With ωB97M-V//r²SCAN+rVV10, we obtain for the reaction Ga(C2H5)3(g) → Ga(C2H5)2* + C2H5* (dissociative adsorption; Ga(C2H5)2 goes to the P atom and C2H5 to the In atom) at two top atoms that face each other across a trough (bare In and bare P) on unpassivated clean InP(110) surface (1.47 nm² cell) (remark: not checked against measurements) a binding energy before reaction (negative if bound) of -1.52 eV and a reaction energy relative to the separated reactants of -1.48 eV.
With r²SCAN, we obtain for an O atom (bonded to 2 In, 1 Ga and 1 Zn; 2.77 Å from the defect) at an O vacancy holding one H (charge -1; as H on metal; the missing O was bonded to 2 In and 1 Ga; nearest metals In at 1.9 Å, Ga at 1.9 Å, In at 2.4 Å, Zn at 2.6 Å and Zn at 3.3 Å) in amorphous multicomponent oxide with In, Ga and Zn cations in a mole ratio of 2:1:3 (remark: such values missed their lab check; a learned potential made the glass; it may ionize in a larger cell; metals trap two of the electrons, and in HSE06 such forms are almost never as stable as charge +1) an oxygen-17 quadrupolar coupling C_Q of -2.57 MHz and a quadrupolar asymmetry parameter ηQ of 0.85.
Calculations on gaseous PdCpH (name: (cyclopentadienyl)hydridopalladium) with r²SCAN-D4//ωB97X-D3(BJ) yield a singlet-to-triplet electronic energy change of 0.28 eV.
With r²SCAN+rVV10//rev-vdW-DF2, we obtain for the elementary step SiI₃N(CH₃)₂(ad) → N(CH₃)₂(ad) + SiI₃(ad) on HfSi(210) terminated by Si atoms (axis order b < c < a) (remark: the same calculation in rev-vdW-DF2 missed its lab check; it probably has a faster way to split; only an estimate, as no saddle converged) an apparent activation energy relative to the gas-phase reactant of -2.17 eV.
With ωB97M-V/SMD//B3LYP-D4, we obtain for F⁻-induced Ge-Ge bond breaking in Ge(OH)F₂-GeH₃ (a germanium cluster model) in water (3 further explicit waters, etchant at 1 mol/L, associative path) (remark: this method missed its lab check; B3LYP-D4 and ωB97M-V disagree, so the saddle may be misplaced; ωB97M-V's barriers for Ge and SiGe are far above those from measured etch rates) a gas-phase ΔEel part of the activation Gibbs energy at 25 °C of -25.3 kJ/mol, a solvation part of ΔG_act (continuum model, T = 25 °C) of 91.1 kJ/mol, a vibrational zero-point term in the activation Gibbs energy at T = 25 °C of 8.3 kJ/mol, a ΔH‡_thermal (25 °C, excl. ZPE) of -6.8 kJ/mol and a −TΔS‡ at 25 °C of 72.2 kJ/mol.
With transition-state theory on r²SCAN+rVV10 with RPBE's prefactor, we obtain for a single Fe adatom at a densely packed step edge of Ni(100) (remark: this method missed its lab check on barriers) a single-path rate of adatom descent at the step via the hopping mechanism at 25 °C of 5.2e-09 s⁻¹, a single-path rate of adatom descent at the step via the hopping mechanism at 100 °C of 8e-05 s⁻¹, a single-path rate of adatom descent at the step via the hopping mechanism at 250 °C of 4.8 s⁻¹ and a single-path rate of adatom descent at the step via the hopping mechanism at 400 °C of 2100 s⁻¹.
With RPBE + harmonic transition-state theory on rescaled r²SCAN geometries and vibrations, we obtain for Br migration by the interstitial mechanism in IrSi (Pnma) (at rest Br takes a site of Si and pushes that atom out, in the fastest direction, along [010], under 1 bar each of HBr and H2, as if the solution stayed dilute and no compound formed) (remark: not checked against measurements; the lowest interstitial has a host atom off its site, which may take a high barrier to reach; the small cell strains the interstitial, raising its energy; the small cell strains the saddle, raising its energy) a log₁₀ of the permeability Φ (atoms m⁻¹ s⁻¹) at 100 °C of -86.0, a log₁₀ of the permeability Φ (atoms m⁻¹ s⁻¹) at 400 °C of -40.2 and a log₁₀ of the permeability Φ (atoms m⁻¹ s⁻¹) at 800 °C of -18.8.
Calculations on the band of the torsion of OH bonded to Si (mixed with the motion of the slab's own bonds; skeletal bend at Si bonded to four O; one mode per cell) at the reacting site before the step O-H* + (O)2Hf(NEtMe)2* → (O)3Hf(NEtMe)* + HNEtMe (earlier: Hf(NEtMe)4 binds at O-H and loses NEtMe as HNEtMe, then the grafted group loses NEtMe as HNEtMe to another O-H) on amorphous SiO₂ with 4.1 OH/nm² (1.5 nm² cell) with r²SCAN+rVV10 (remark: not checked against measurements; one small patch, and a learned potential made the glass; less sure, as it couples to atoms that were held) yield an infrared intensity I⊥ (per cell, field perpendicular to the surface plane) of 18 km/mol.
With r²SCAN, we obtain for an Ag-for-Al substitution in sapphire (Al₂O₃) (net spin 1 μB at charge -1 and 0 μB at charge -2) (remark: such values missed their lab check) a FWHM at 0 K of the luminescence from electron capture by a centre of charge -1 of 0.61 eV and a free-to-bound emission linewidth at 0 K (hole capture in charge state -2) of 0.57 eV.
Calculations on a Mn-for-In substitution in cubic In₂O₃ (C2-symmetric In site, charge +2, 2 unpaired electrons, no free-carrier scattering, 1e20 defects/cm³) with PBEsol (partly with r²SCAN force constants) + T-matrix and Boltzmann transport (remark: the same calculation in r2SCAN missed its lab check on dopants that give free carriers; the defect's scattering is probably a little low; leaves out scattering by the defect's spin or reorientation) yield a mean phonon scattering rate at 0.5 THz due solely to defect-induced IFC changes of 0.037 ns⁻¹, a mean phonon scattering rate at 1 THz due solely to defect-induced IFC changes of 0.58 ns⁻¹, a mean phonon scattering rate at 1.5 THz due solely to defect-induced IFC changes of 3.1 ns⁻¹, a mean phonon scattering rate at 2 THz due solely to defect-induced IFC changes of 14 ns⁻¹, a mean phonon scattering rate at 3 THz due solely to defect-induced IFC changes of 94 ns⁻¹ and a mean phonon scattering rate at 4 THz due solely to defect-induced IFC changes of 87 ns⁻¹.
Calculations on the Ga-Te pair (Ga(Sb)–Te(Sb)) in zinc-blende GaSb (charge -1, atom: Ga with 4 Ga at 2.42 to 2.43 Å, part of the defect) with r²SCAN ΔSCF (remark: such values missed their lab check, which had only other elements; one k-point can split like atoms by about 0.3 eV) yield a Ga 2p BE shift vs. pristine crystal of -1.45 eV, a Ga 2p initial-state CLS vs. defect-free bulk of -1.24 eV and a final-state relaxation contribution to the Ga 2p BE shift from the perfect-lattice value of -0.21 eV.
Calculations on an O atom (bonded to 1 In and 3 Zn; 3.67 Å from the defect) at an O vacancy (charge +2; the missing O was bonded to 2 Ga and 2 Zn; nearest metals Ga at 2.1 Å, Zn at 2.2 Å, Zn at 2.3 Å, Ga at 2.4 Å and In at 3.4 Å) in a-InGaZnO₄ cooled at a rate of 3 × 10¹² K/s with r²SCAN (remark: not checked against measurements; a learned potential made the glass; without the cell's charged background, about 0.2 eV higher per unit of positive charge; with the core hole its sign may differ) yield an O 1s binding energy shift in the initial-state approximation, relative to the O mean in the pristine film of -0.23 eV and an initial-state O 1s core-level shift (CLS) from the same atom's binding energy in the pristine structure of 0.23 eV.
Calculations on the gas-phase dissociation MgCpPh → MgCp + Ph with ωB97M-V//ωB97X-D3(BJ) (remark: not checked against measurements) yield a dissociation energy at 0 K of 3.27 eV.
With RPBE on r²SCAN geometries, we obtain for vacancy-mediated migration of Rh in TiB₂ (P6/mmm) (on Ti's site, paired with a vacancy of Ti, rich limits set by the pure elements or spontaneous vacancies, ignoring other compounds) (remark: the same calculation in r2SCAN missed its lab check; may not be converged with the cell's size; diffusion in real samples may be far faster) a Ti-rich activation energy for diffusion via equilibrium vacancies of 9.51 eV and a B-rich activation energy for diffusion via equilibrium vacancies of 6.40 eV.
With PBEsol ΔSCF on r²SCAN+rVV10 geometries, we obtain for a surface Pt atom (bonded to 9 Pt, and to Cl of the adsorbate; level with the adsorbate-free surface's top heavy atom; one of 3 alike) beside adsorbed atomic Cl on bare Pt(111) (coverage 0.94 per nm²) a Pt 4f7/2 BE (vs. EF, one-point calibration to experiment) of 70.94 eV and a Pt 4f7/2 CLS relative to the substrate component of -0.12 eV.
With rev-vdW-DF2, we obtain for CH₃CHCH* → CH₃CCH* + H* on Al/Cu-terminated θ-CuAl₂(101) a stretched C-H bond length in the TS geometry (bond breaking) of 1.60 Å, an abs(ν_imag) at the TS, rigid slab of 1113 1/cm, a net adsorbate charge at the transition state from Bader analysis of -1.47 e and a ΔZPE‡ (forward) of -0.19 eV.
Calculations on the transition state in the aqueous cleavage of the Ti-N bond of TiF3-NH2 (a cluster model of the oxidised surface of a nitride of Ti) by water (3 further explicit waters, in pure water, hydrolysis; at this point: Ti-N breaks) with B3LYP-D4/C-PCM yield an interatomic distance r(Ti-N) for the bond to the departing group of 2.994 Å and a magnitude of the imaginary frequency ν‡ of 168 1/cm.
Calculations on C_O-H complex near the a-HfO₂/a-InGaZnO₄ interface (1.0 Å into the amorphous InGaZnO4 from interface 2) with HSE06 (remark: one site in one model; the passivant doesn't stay bonded at the defect) yield a net spin moment, q = +4 of 1 Bohr magnetons and a max. Hirshfeld spin per atom (C, q = +4) of 0.34 Bohr magnetons.
With a mean-field microkinetic model on r²SCAN+rVV10//rev-vdW-DF2 (worse than guessing on published processes), we obtain for the thermal IrCp(C4H6) + O₃ + H₂ three-pulse ALD cycle depositing Ir on Ir(211) (doses: 10 Pa for 2 s then 100 Pa for 10 s then 100 Pa for 10 s, with 5 s purges) (remark: this model missed its lab check; every site acts as a step edge in the model; the precursor already loosens a ligand as it lands; the model has no sink for the precursor's carbon, so any that stays limits growth; no sign that the precursor is stable) a T_max of the ALD window (temperature scan from 50 to 400 °C) of 400 °C.
Calculations on a free-standing (0001) film of 7 cation layers cut from wurtzite (P63mc) AlN (2×2 cell, with 3 × (OH⁻ added on the positive face and H⁺ added on the negative face), doped with 1 In for Al per 33 Å² cell, dopants in the outermost cation layer at the polarization's positive face) with r²SCAN+rVV10 (remark: not checked against measurements) yield a mean effective coordination number (ECoN) of In of 5.1, a mean In–ligand bond length of 2.197 Å, a ⟨q_Bader⟩ of In of 1.77 e and an average change in bond vectors far from the dopants of 0.00 Å.
With HSE06, we obtain for the Si-Y pair (Si(Hf)–Y(Hf)) in HfSiO₄ (I4₁/amd) (charge -2, spin 1/2, about C1 symmetry, nucleus: Si with 3 O at 1.70 to 1.75 Å, part of the defect and with the most spin) (remark: the isotropic part lacks core polarization) a ²⁹Si principal hyperfine coupling constant (smallest in magnitude) of -2405 MHz, a median-magnitude eigenvalue of A(²⁹Si) of -2407 MHz and a ²⁹Si HF tensor principal value Aii (largest in magnitude) of -2565 MHz.
With PBEsol on HSE06 geometries, we obtain for the Cu-In pair (Cu(Zn)–In(Zn)) in zincite (ZnO) (charge +1, spin 1/2, about C1 symmetry) an integrated spin density summed over all Cu sites of 0.58 electrons, an integrated spin density summed over all In sites of 0.00 electrons, an integrated spin density summed over all O sites of 0.38 electrons and an integrated spin density summed over all Zn sites of 0.04 electrons.
With r²SCAN molecular dynamics, we obtain for one impact of a neutral 15 eV Ar atom on initially bare Si(100), with buckled dimers (p(2×2)), after adding 13.5 F per nm² (incident along the normal, aimed at a point 0.1 Å from the middle of the widest gap between the top atoms, on a line that passes 1.44 Å from F 0.5 Å below the top and 0.89 Å from Si 3.5 Å below the top, slab at 0 K) (remark: one trajectory, not a mean) a final kinetic energy Ek of the atoms left behind after a 356 fs simulation of 5.42 eV, an end-of-run PE gain (after 356 fs) of 4.56 eV and an energy dissipated by the damping representing the surrounding solid by the end of the 356 fs run of 3.07 eV.
Calculations on a Ga vacancy with added 2 H near the interface of SiO2 on the polar faces of GaN (3.3 Å into the GaN from interface 1, the Ga face, (0001), of GaN against SiO2) with r²SCAN (remark: one site in one model; not checked against measurements) yield a binding energy (positive if bound) relative to 2 separate atoms of interstitial H 4.8 Å into the GaN (Fermi level at mid-gap of GaN) of 7.03 eV and a binding energy (positive if bound) relative to 2 separate atoms of interstitial H 4.8 Å into the GaN (Fermi level at the CBM of GaN) of 6.96 eV.